DFT results

We ran r2SCAN+SOC on Ca2Pd2Au3(001) (C2/m) (film 12.8 angstroms in thickness) and found that its work function is 4.45 eV.
When Li2NbVSe4(11-20) (P-6m2) (film 8.6 angstroms in thickness) is calculated with PBEsol (remark: doubtful), the work function is 4.31 eV.
When rubidium silver bismuth chloride (I4/m) is calculated with HSE06, the cell parameter a is 7.468 Å, the lattice parameter c is 11.08 Å, the ρ_calc is 3.764 g/cm3, the mean nearest-neighbour (NN) spacing is 2.852 Å and the smallest interatomic separation is 2.710 Å.
When W6Ni7(10-11) (R-3m) (film 4.0 angstroms in thickness) is calculated with r2SCAN+rVV10, the surface energy γ is 3.56 J m⁻².
When a neutral missing antimony atom (VSb) (site 5 of 8) in Ga7AlSb8 (R3m) (48 atoms/cell) is calculated with HSE06, the theoretical energy separation between the highest filled and lowest empty states is 0.000 eV.
We ran HSE06 on a neutral oxygen self-interstitial (O_i) in 6H-perovskite Ba3LaRu2O9 (30 atoms/cell) and found that its theoretical max. energy gap near EF is 1.052 eV, its theoretical energy separation between the highest filled and lowest empty states is 1.052 eV, its cell spin magnetic moment is 8 μB and its maximum local spin moment is 1.591 μB.
We ran HSE06 on a sulfur substitutional on nitrogen (SN) (site 2 of 3) in Hf3Zr2TiN6 (P-3m1) (1/24 substitution) (remark: doubtful: it includes the strain energy of another functional's geometry) and found that its substitution energy E_sub is 2.63 eV.
When Sr4CaB3PN5 (Pm) (middle pair) is calculated with PBEsol (remark: doubtful: the cells may differ in a second way, such as a distortion that only some of them made, so their differences needn't come from the stated change), the E(pair) − E(isolated defects) is -1.240 eV.
When Rb2In2Se3S (Pm) is calculated with QSGW, the theoretical bandgap energy is 2.58 eV.
We ran WC on Ta2WSn (Ama2) and found that its E_form is -0.02 eV per atom.
We ran HSE06+D3 on a two-dimensional structure of YTeBr (Pmmn) (N = 2 layers) and found that its theoretical direct band gap is 2.254 eV.
When barium metatantalate (P-31m) is calculated with PBEsol, the E_form is -3.09 eV per atom.